First-principles data

At the r²SCAN+U+rVV10 level, Ag6MnBr12 in R-3, no. 148 shows a mean Bader basin volume (Ag) of 19.6 Å³, a mean Bader basin volume (Mn) of 11.5 Å³ and a mean Bader basin volume (Br) of 31.5 Å³.
At the r²SCAN+U level, La3CrTi3O12 in P1, no. 1 shows a mean Bader basin volume (La) of 17.2 Å³, a mean Bader basin volume (Cr) of 7.4 Å³, a mean Bader basin volume (Ti) of 6.7 Å³ and a mean Bader basin volume (O) of 12.7 Å³.
According to DFT-r2SCAN, YMn6Ge6 in P6/mmm has a mean Bader basin volume (Y) of 13.9 Å³, a mean Bader basin volume (Mn) of 11.8 Å³ and a mean Bader basin volume (Ge) of 17.4 Å³.
At the r²SCAN+rVV10 level, Ba3PI2 in C2/m, no. 12 shows a mean Bader basin volume (Ba) of 30.6 Å³, a mean Bader basin volume (P) of 44.4 Å³ and a mean Bader basin volume (I) of 52.0 Å³.
At the r²SCAN+rVV10 level, Gd2H2ICl3 in P3m1, no. 156 shows a mean Bader basin volume (Gd) of 15.7 Å³, a mean Bader basin volume (H) of 7.4 Å³, a mean Bader basin volume (I) of 39.1 Å³ and a mean Bader basin volume (Cl) of 29.4 Å³.
At the DFT-r2SCAN level, Ca3Ag8 in Im-3m shows a mean Bader basin volume (Ca) of 16.9 Å³ and a mean Bader basin volume (Ag) of 23.3 Å³.
At the DFT-r2SCAN level, SrSi2-type BaSi2 shows a mean Bader basin volume (Ba) of 26.9 Å³ and a mean Bader basin volume (Si) of 24.8 Å³.
At the DFT-r2SCAN level, Nb6RhPd in Pm-3 shows a mean Bader basin volume (Nb) of 15.9 Å³, a mean Bader basin volume (Rh) of 21.4 Å³ and a mean Bader basin volume (Pd) of 20.6 Å³.
At the DFT-r2SCAN level, Sr3SF3 in R-3, no. 148 shows a mean Bader basin volume (Sr) of 19.7 Å³, a mean Bader basin volume (S) of 34.9 Å³ and a mean Bader basin volume (F) of 16.8 Å³.
According to DFT-r2SCAN, Y2CuSi in Amm2 has a mean Bader basin volume (Y) of 17.3 Å³, a mean Bader basin volume (Cu) of 25.3 Å³ and a mean Bader basin volume (Si) of 28.9 Å³.
At the r²SCAN+rVV10 level, KSbH2Br8 in P-1, no. 2 shows a mean Bader basin volume (K) of 23.4 Å³, a mean Bader basin volume (Sb) of 15.2 Å³, a mean Bader basin volume (H) of 5.3 Å³ and a mean Bader basin volume (Br) of 38.3 Å³.
According to DFT-r2SCAN, Cr2NiPt5 in Pbam, no. 55 has a mean Bader basin volume (Cr) of 9.5 Å³, a mean Bader basin volume (Ni) of 10.5 Å³ and a mean Bader basin volume (Pt) of 17.0 Å³.
According to r²SCAN+rVV10, Cs2Pd3Te4 in Fmmm, no. 69 has a mean Bader basin volume (Cs) of 38.0 Å³, a mean Bader basin volume (Pd) of 22.5 Å³ and a mean Bader basin volume (Te) of 37.7 Å³.
At the DFT-r2SCAN level, Ca2Co6P5 in I4/mmm, no. 139 shows a mean Bader basin volume (Ca) of 11.8 Å³, a mean Bader basin volume (Co) of 11.2 Å³ and a mean Bader basin volume (P) of 16.3 Å³.
At the DFT-r2SCAN level, La5Co2Zn in I4/mcm, no. 140 shows a mean Bader basin volume (La) of 27.1 Å³, a mean Bader basin volume (Co) of 24.5 Å³ and a mean Bader basin volume (Zn) of 31.6 Å³.
According to r²SCAN+rVV10, BaPdBi2 in Cmmm has a mean Bader basin volume (Ba) of 28.3 Å³, a mean Bader basin volume (Pd) of 24.6 Å³ and a mean Bader basin volume (Bi) of 34.7 Å³.